With transition-state theory on rev-vdW-DF2//r2SCAN+rVV10, we obtain for the reaction O-Sn(NMe2)3* + H2S → O-Sn(NMe2)2(SH)* + HNMe2 (co-reactant's ligand exchange; following O-H* + Sn(NMe2)4 → O-Sn(NMe2)3* + HNMe2; the grafted Sn is bonded to one O of the surface) on low-cristobalite SiO₂(101) carrying 4.9 single (Q³) SiOH groups per 100 Å² (in-plane supercell area of 1.63 nm²) (remark: r2SCAN+rVV10 missed its lab check on barriers) a log10 of k in s⁻¹ for the step from an intermediate over the barrier at 300 °C of 10.9 and a log10 of k in s⁻¹ for the step from an intermediate over the barrier at 400 °C of 11.1.
Calculations on an ordered monolayer of the phosphonic acid C2H7O3P (R-PO(OH)2 → RPO3H* + H*, R = ethyl, H* on a surface anion) on clean rutile TiO₂ (110) surface with r2SCAN+rVV10 on rev-vdW-DF2 geometries (remark: not checked against measurements; sensitive to the slab's thickness; a small difference, which magnifies errors; at one density or more, protons moved, so the layer isn't quite the equation's product) yield an energy change per molecule added on taking the packing density from 2.61 to 3.49 per nm² (negative if energy is released) of -2.0 eV.
With HSE06 ΔSCF on r2SCAN+rVV10 geometries, we obtain for a C atom (in C5HF6O2; bonded to 3 F and C; one of 2 alike) of reacted hexafluoroacetylacetone (enol) (split into C5HF6O2 (on Sn) and H (on O)) on bare rutile SnO2(110) (coverage 0.78 per nm²) (remark: its lab check passed, but had no case like this; other products may be lower) a binding energy Eb of the carbon 1s level with respect to the vacuum level of the surface without adsorbates (calibrated to one measured line) of 298.37 eV.
Calculations on the gas-phase conversion of SiBr₂I₂ to SiBrI₃ via protonolysis by HI with release of HBr with PBE0-D3(BJ)//ωB97X-D3(BJ) (remark: the same calculation in ωB97M-V missed its lab check on activation energies) yield an enthalpy barrier at 298 K with respect to the free reactants on the singlet potential energy surface of 146.8 kJ/mol.